Boltzmann equation in PET-MAD, on a structure that the potential relaxed and DFT didn't predicts that RhNaGe<sub>2</sub>O<sub>6</sub> (P-31m, No. 162) (temperature: 300) has a lattice thermal conductivity in its best direction at 300 K by the Boltzmann equation in a learned potential of 7.67 W/(m K), a lattice thermal conductivity in its worst direction at 300 K by the Boltzmann equation in a learned potential of 0.70 W/(m K), a ratio of the best direction's lattice thermal conductivity to the worst's at 300 K by the Boltzmann equation in a learned potential of 11.01, a mean lattice thermal conductivity with one isotope of each element at 300 K by the Boltzmann equation in a learned potential of 5.45 W/(m K), a mean width of the phonons, as a share of their frequency, at 300 K by the Boltzmann equation in a learned potential of 5.46 % and a share of the lattice thermal conductivity that is tunnelling between modes at 300 K by the Boltzmann equation in a learned potential of 7.83 %.
Boltzmann equation in PET-MAD, on a structure that the potential relaxed and DFT didn't gives Al<sub>2</sub>RbGeAs (P3m1, No. 156) (temperature: 300) a lattice thermal conductivity in its best direction at 300 K by the Boltzmann equation in a learned potential of 4.16 W/(m K), a lattice thermal conductivity in its worst direction at 300 K by the Boltzmann equation in a learned potential of 1.79 W/(m K), a ratio of the best direction's lattice thermal conductivity to the worst's at 300 K by the Boltzmann equation in a learned potential of 2.33, a mean lattice thermal conductivity with one isotope of each element at 300 K by the Boltzmann equation in a learned potential of 3.41 W/(m K), a share of the lattice thermal conductivity that is tunnelling between modes at 300 K by the Boltzmann equation in a learned potential of 1.83 % and a share of the heat-carrying phonons' scattering that is by four-phonon collisions at 300 K by the Boltzmann equation in a learned potential of 15.9 %.